{"formula": "ordered CaBr0.5Cl1.5", "sg": "No. 102", "xc": "r2SCAN+rVV10", "crystallographic density D_x [g/cm^3]": 2.79, "E_hull (compound itself excluded from the hull) [meV/atom]": 60, "cohesive energy (E_coh) [eV per atom]": 4.26}
{"formula": "NaSbSe2", "sg": "No. 9", "xc": "DFT (r2SCAN)", "crystallographic density D_x [g/cm^3]": 4.44, "E_hull (compound itself excluded from the hull) [meV/atom]": 12, "cohesive energy (E_coh) [eV per atom]": 2.91, "experiment": "NaSbSe2 (β, NaCl type, high-temperature modification, Fm-3m): density 4.73 g/cm³ (X-ray density)"}
{"formula": "NaSrN", "sg": "No. 131", "xc": "DFT (r2SCAN)", "crystallographic density D_x [g/cm^3]": 3.23, "E_hull (compound itself excluded from the hull) [meV/atom]": 243, "cohesive energy (E_coh) [eV per atom]": 2.76}
{"formula": "L21 Ni2MnGa", "xc": "DFT (r2SCAN)", "crystallographic density D_x [g/cm^3]": 8.37, "E_hull (compound itself excluded from the hull) [meV/atom]": 11, "cohesive energy (E_coh) [eV per atom]": 4.22, "DOS at E_F [per eV per atom]": 0.81, "experiment": "density 8.22 g/cm³ (L2_1, single crystal, X-ray density from cell with a = 5.805 A, X-ray diffraction)"}
{"formula": "MnOCl2·2H2O", "sg": "No. 12", "xc": "r2SCAN+rVV10", "crystallographic density D_x [g/cm^3]": 2.66, "E_hull (compound itself excluded from the hull) [meV/atom]": 66, "cohesive energy (E_coh) [eV per atom]": 3.60}
{"formula": "Sb2TeSe2", "sg": "No. 11", "xc": "r2SCAN+rVV10", "crystallographic density D_x [g/cm^3]": 5.77, "E_hull (compound itself excluded from the hull) [meV/atom]": 21}
{"formula": "Na3Cr5O8", "sg": "No. 166", "xc": "r2SCAN+U", "crystallographic density D_x [g/cm^3]": 4.52, "E_hull (compound itself excluded from the hull) [meV/atom]": 32, "DOS at E_F [per eV per atom]": 0.02}
{"formula": "EuAsTe", "sg": "No. 62", "xc": "DFT (PBE)", "crystallographic density D_x [g/cm^3]": 7.11, "E_hull (compound itself excluded from the hull) [meV/atom]": 124, "cohesive energy (E_coh) [eV per atom]": 3.45, "DOS at E_F [per eV per atom]": 1.31}
{"formula": "SbSeOF7", "sg": "No. 1", "xc": "r2SCAN+D4", "crystallographic density D_x [g/cm^3]": 3.84, "E_hull (compound itself excluded from the hull) [meV/atom]": -31}
{"formula": "erniggliite (Tl2SnAs2S6)", "xc": "r2SCAN+rVV10", "crystallographic density D_x [g/cm^3]": 5.22, "E_hull (compound itself excluded from the hull) [meV/atom]": -17, "cohesive energy (E_coh) [eV per atom]": 3.37, "experiment": "density 5.24 g/cm³ (erniggliite, X-ray density)"}
{"formula": "SrLaRu4As4", "sg": "No. 123", "xc": "DFT (r2SCAN)", "crystallographic density D_x [g/cm^3]": 7.92, "E_hull (compound itself excluded from the hull) [meV/atom]": 8, "cohesive energy (E_coh) [eV per atom]": 5.05, "DOS at E_F [per eV per atom]": 0.56}
{"formula": "Mo3Se4S2", "sg": "No. 63", "xc": "DFT (r2SCAN)", "crystallographic density D_x [g/cm^3]": 5.90, "E_hull (compound itself excluded from the hull) [meV/atom]": -3, "cohesive energy (E_coh) [eV per atom]": 4.48}
{"formula": "InCl3", "sg": "Cmc21", "xc": "DFT (PBE)", "crystallographic density D_x [g/cm^3]": 2.84, "E_hull (compound itself excluded from the hull) [meV/atom]": -269, "cohesive energy (E_coh) [eV per atom]": 2.81, "experiment": "InCl3 (C2/m): cohesive energy 2.92 eV per atom (heats of formation); InCl3 (monoclinic, C2/m): density 3.45 g/cm³ (293 K)"}
{"formula": "BeCN2", "sg": "R-3m", "xc": "r2SCAN+rVV10", "crystallographic density D_x [g/cm^3]": 2.53, "E_hull (compound itself excluded from the hull) [meV/atom]": 325, "cohesive energy (E_coh) [eV per atom]": 5.62}
{"formula": "YCuOSe", "sg": "No. 129", "xc": "DFT (PBE)", "crystallographic density D_x [g/cm^3]": 6.17, "E_hull (compound itself excluded from the hull) [meV/atom]": 21, "cohesive energy (E_coh) [eV per atom]": 5.33}
{"formula": "LaCoAl4", "sg": "No. 51", "xc": "DFT (PBE)", "crystallographic density D_x [g/cm^3]": 4.63, "E_hull (compound itself excluded from the hull) [meV/atom]": -20, "cohesive energy (E_coh) [eV per atom]": 4.35, "DOS at E_F [per eV per atom]": 0.24, "experiment": "density 4.61 g/cm³ (orthorhombic)"}